formula  symmetry  system  functional  remark  result
gaseous ScH2(OH)  -  name: dihydrido(hydroxo)scandium  ωB97M-V without VV10//ωB97X-D3(BJ)  -  total dipole moment 2.19 D
hexagonal Re2C  P63/mmc, no. 194  -  DFT-r2SCAN  not checked against measurements  SF, summed over both spins 27.8 Å⁻²; ⟨vF⟩ 8.63 ×10⁵ m/s; density of states at the Fermi level 0.232 states/(eV atom)
one Hf atom on a perfect, vacancy-free 1H-MoTe2 ML sheet (freestanding)  -  -  rev-vdW-DF2 on r²SCAN+rVV10 geometries  not checked against measurements; the top is a crossing of two electronic states; assumes that the spin changes freely  cross-layer diffusion barrier from the global-minimum site 3.92 eV
α-quartz SiO2(0001) with 9.7 geminal silanols per nm²  -  etch step (*O)2SiF2 + HCl(g) + H2O(g) → (*O)SiClF2 + *OH + H2O(g) (HCl breaking the Si-O back bond, with H2O as the proton's relay), 1.44 nm² cell  rev-vdW-DF2//r²SCAN+rVV10  not checked against measurements; a better way to the gas may need less  desorption energy E_des of the volatile product 0.55 eV
amorphous multicomponent oxide with In, Ga and Zn cations in a mole ratio of 1:1:4  -  O atom (bonded to 2 In and 2 Zn; 2.65 Å from the defect) at an O vacancy holding two H (charge 0; as two H on metals; the missing O was bonded to 4 Zn; nearest metals Zn at 1.9 Å, Zn at 2.0 Å, Zn at 2.1 Å, Zn at 2.1 Å and Zn at 3.7 Å)  LAK on r²SCAN geometries  such values missed their lab check; a learned potential made the glass; includes a lasting rearrangement of the glass  ¹⁷O C_Q -2.28 MHz
gas-phase reaction Zn(SMe)2 → Zn(SMe) + SMe  -  -  a collision-limit estimate on ωB97M(2)//PBE0-D3(BJ)  not checked against measurements  log10 of an upper bound on the high-pressure rate constant in s⁻¹ at 200 °C -17.0; log10 of an upper bound on the high-pressure rate constant in s⁻¹ at 300 °C -10.7; log10 of an upper bound on the high-pressure rate constant in s⁻¹ at 400 °C -6.3
formation of [VO(C3H2O4)(OH)(H2O)2] from [VO(OH)3] and C3H4O4 in aqueous solution  -  ligand, in any protonation state: malonate  ωB97M-V/SMD//B3LYP-D4 with 12 explicit outer waters  not checked against measurements, and ωB97M-V/SMD's mean absolute error on binding constants is 1.8 log units  log Keq at 25 °C 2.1; standard reaction Gibbs energy at 25 °C -12.2 kJ/mol
monoclinic AuAl  P21/m, no. 11  -  DFT-HSE06  not checked against measurements  SF, summed over both spins 22.3 Å⁻²; ⟨vF⟩ 12.8 ×10⁵ m/s; density of states at the Fermi level 0.195 states/(eV atom)
single gas-phase pair of neutral Ni and Rb atoms  -  lowest electronic state found  scalar-relativistic r²SCAN  -  energy of the second-lowest electron configuration found relative to the lowest at r = 0.25 Å 0.68 eV; energy of the second-lowest electron configuration found relative to the lowest at r = 0.35 Å 0.91 eV; energy of the second-lowest electron configuration found relative to the lowest at r = 0.4 Å 0.46 eV; energy of the second-lowest electron configuration found relative to the lowest at r = 0.45 Å 0.95 eV; energy of the second-lowest electron configuration found relative to the lowest at r = 0.5 Å 0.07 eV; energy of the second-lowest electron configuration found relative to the lowest at r = 0.6 Å 0.25 eV
Y3Ni6Al2  Im-3m  r2SCAN structure  r²SCAN + Boltzmann transport with a constant relaxation time  this method missed its lab check on Hall coefficients for a constant mean free path; the mean Hall coefficient's sign depends on the scattering that is assumed  ordinary Hall effect (OHE) coefficient at 295 K (weak field, negative for electrons) -0.751 ×10⁻¹⁰ m³/C
antipolar o-ZrO2 (Pbca) with Si substituted at 6.25% of the cation sites  -  clamped to the polar phase's (111) plane at -3% biaxial strain, in its own lowest orientation, one quasi-random Zr30Si2O64 cell  DFT-PBEsol  not checked against measurements  shortest edge length of the pseudo-cubic unit cell 4.969 angstrom; pseudocubic lattice parameter bpc, with apc ≤ bpc ≤ cpc 5.027 angstrom; longest pseudocubic lattice parameter 5.177 angstrom
wurtzite AlN  P63mc  Ge on Al's site next to Si on Al's site, charge 0, Cs symmetry, local vibrational mode: the only one, mainly a stretch of N-Si  DFT-r2SCAN  -  harmonic vibrational frequency 967 cm-1; ω_harm (defect ²⁸Si → ³⁰Si) 962 cm-1; ν̃_harm (¹⁴N → ¹⁵N at an N 1.71 Å from the defect Si) 946 cm-1
gaseous RuCl2Br2⁺  -  doublet, cation of: dibromodichlororuthenium  PBE0-D3(BJ)//ωB97X-D3(BJ)  -  E_elec(S = 3/2) − E_elec(S = 1/2) 0.19 eV
gas-phase dissociative ionization e⁻ + GeH3(OiPr) → GeH2(OiPr) + H⁺ + 2 e⁻  -  -  CCSD(T)//ωB97X-D3(BJ)  not checked against measurements  reaction threshold energy from thermochemistry at 0 K 17.13 eV
CH2NH(ads) → CH2(ads) + NH(ads) on ε-TaN(10-11) (N termination)  -  -  rev-vdW-DF2  not checked against measurements  reaction energy with each species adsorbed separately -0.68 eV
reaction Mo(N(CH3)2)2(NH)* → Mo(N(CH3)2)2N* + H* on Mo/N-terminated β-Mo2N(001)  -  -  r²SCAN+rVV10//rev-vdW-DF2  this method puts whole depositions too far uphill  reaction energy with each species adsorbed separately -0.36 eV
bixbyite In2O3  Ia-3, no. 206  Se-for-O substitution (Se(O)), in its lowest form at each charge  DFT-r2SCAN  not checked against measurements  V_rel (q = +2, EF = VBM) 18.5 Å3; V_rel (q = +2, EF = CBM) 29.3 Å3; minimum dE_f/dε over defect orientations for biaxial tensile strain in the (001) plane, q = +2, EF at the VBM -279 meV/%; upper bound over defect orientations of the formation energy change per unit tensile biaxial strain in the (001) plane, charge +2, Fermi level at VBM -47 meV/%; strain sensitivity of the defect formation energy under [110] uniaxial tensile stress, signed minimum over orientations (q = +2, Fermi level at VBM) -116 meV/%; strain coefficient of the formation energy (tension positive) for uniaxial loading along [110] with free lateral relaxation, most positive over orientations, charge +2, Fermi level at EV 12 meV/%
cubic C  Fd-3m, no. 227  O substitutional (O(C)), charge +2, no free-carrier scattering, 1e20 defects/cm³  HSE06 (partly with r²SCAN force constants) + T-matrix and Boltzmann transport  the same calculation in r2SCAN missed its lab check on dopants that give free carriers; from a small supercell, whose images affect the defect strongly  average phonon-defect scattering rate at 4 THz due to the mass difference only 0.0045 ns⁻¹; average phonon-defect scattering rate at 6 THz due to the mass difference only 0.024 ns⁻¹; average phonon-defect scattering rate at 8 THz due to the mass difference only 0.085 ns⁻¹; average phonon-defect scattering rate at 12 THz due to the mass difference only 0.60 ns⁻¹; average phonon-defect scattering rate at 16 THz due to the mass difference only 3.7 ns⁻¹; average phonon-defect scattering rate at 24 THz due to the mass difference only 10 ns⁻¹
polar orthorhombic (Pca21) Hf0.5Zr0.5O2 with Sb on 12.5% of the cation sites and compensating vacancies on 3.12% of the O sites  -  stress-free, one quasi-random Hf14Zr14Sb4O62 cell  DFT-HSE06  not checked against measurements  average high-frequency dielectric constant ε∞ 4.70
dissociation of adsorbed CHCHCCH into adsorbed CHCCH and CH on Si-terminated hexagonal MoSi2(10-11)  -  -  r²SCAN+rVV10//rev-vdW-DF2  the same calculation in rev-vdW-DF2 missed its lab check  reaction barrier measured from the adsorbed reactant 1.62 eV
gaseous RhCp(CO)(NMe3)  -  name: carbonyl(cyclopentadienyl)(trimethylamine)rhodium  ωB97M-V//ωB97X-D3(BJ)  -  Rh 4d contribution to the orbital occupied by the extra electron at the optimized anion geometry 51 %; C 2p contribution to the orbital occupied by the extra electron at the optimized anion geometry 20 %; Rh 5s contribution to the orbital occupied by the extra electron at the optimized anion geometry 14 %; C 2s contribution to the orbital occupied by the extra electron at the optimized anion geometry 5 %; N 2p contribution to the orbital occupied by the extra electron at the optimized anion geometry 4 %; r.m.s. radius of the attached electron's orbital in the geometry-optimised anion 1.9 angstrom
SiHF3 adsorbed on the Ir(111) surface  -  -  rev-vdW-DF2  this method missed its lab check  chemisorption or physisorption energy (negative if bound) -0.22 eV; formation energy relative to HF(g), SiH4(g) and H2(g) -4.13 eV
gas-phase reaction Ge(nBu)Cl3 → GeHCl3 + C4H8  -  C4H8: 1-butene  r²SCAN-D4//PBE0-D3(BJ)  not checked against measurements  one-step enthalpic barrier at 298 K 304.2 kJ/mol
Si–C bond cleavage by HF in the low-k organosilicate cluster model Si(OH)3-CH3 in aqueous solution  -  3 further explicit waters, etchant at 1 mol/L, an alternative to the lowest path found, associative path  DLPNO-CCSD(T)/CBS//B3LYP-D4 plus ωB97M-V/SMD solvation  this method missed its lab check  effective activation Gibbs energy at 25 °C (maximum rise above the lowest preceding minimum, reactants included) 181.1 kJ/mol
gas-phase dissociative ionization e⁻ + WO2(NMe2)2 → WO(NMe2)2⁺ + O + 2 e⁻  -  -  ωB97M-V//ωB97X-D3(BJ)  not checked against measurements  reaction threshold energy from thermochemistry at 0 K 13.47 eV
orthorhombic NiSi  Pnma, no. 62  Cu diffusing by the vacancy mechanism, on Si's site, paired with a vacancy of Si, axes b < a < c  PBEsol on r²SCAN geometries  the same calculation in r2SCAN missed its lab check  activation energy for diffusion with a frozen-in vacancy concentration 1.33 eV
gaseous Ru(MeCp)  -  name: (methylcyclopentadienyl)ruthenium  r²SCAN-D4//ωB97X-D3(BJ)  not checked against measurements; a ground state's spin is unsure  adiabatic electron affinity EA_ad 0.64 eV; vertical detachment energy (VDE) of the anion 0.62 eV
amorphous In-Ga-Zn oxide (In:Ga:Zn = 5:1:3)  -  O atom (bonded to 2 In and 2 Zn at 2.06 to 2.14 Å), defect-free, quenched sample 4  DFT-r2SCAN  such values missed their lab check; a learned potential made the glass  ¹⁷O C_Q -1.73 MHz; electric field gradient asymmetry parameter 0.86
single gas-phase pair of neutral Ni and Cd atoms  -  lowest electronic state found, classical scattering by the repulsive part of the potential, by centre-of-mass energy  scalar-relativistic PBE0  not checked against measurements  diffusion cross-section Q⁽¹⁾ at E = 100 eV 4.30 Å²; diffusion cross-section Q⁽¹⁾ at E = 300 eV 2.68 Å²; diffusion cross-section Q⁽¹⁾ at E = 1000 eV 1.44 Å²; diffusion cross-section Q⁽¹⁾ at E = 3000 eV 0.784 Å²
otherwise hydrogen-terminated Si(110) surface  -  band of the Si-H stretch of SiH3 bonded to Ge (one mode per cell) at the reacting site before the step SiH3* → SiH* + H2(g) (at two bonded surface atoms (Ge-SiH3 and Ge-H)), 1.3 nm² cell  rev-vdW-DF2  not checked against measurements  IR intensity per cell with the field normal to the surface 0.0 km/mol
amorphous InGaZnO4 of low density (5.53 g/cm³)  -  O atom (bonded to 3 In and 1 Zn; 3.05 Å from the defect) at interstitial H (charge +1; as a hydroxyl; nearest metals In at 2.6 Å, In at 2.7 Å, Zn at 2.8 Å, Zn at 3.0 Å and In at 3.1 Å)  DFT-r2SCAN  not checked against measurements; a learned potential made the glass; without the cell's charged background, about 0.2 eV higher per unit of positive charge; with the core hole its sign may differ  ΔEB(O 1s, initial state) with respect to the pristine-film O average -0.06 eV; initial-state contribution to the O 1s binding energy shift, referenced to the same atom with no defect present -0.15 eV
gas-phase reaction Pt(CH3)3Cp → Pt(CH3)2Cp + CH3  -  -  ωB97M(2)//PBE0-D3(BJ)  not checked against measurements  molar reaction enthalpy at 298 K 230.4 kJ/mol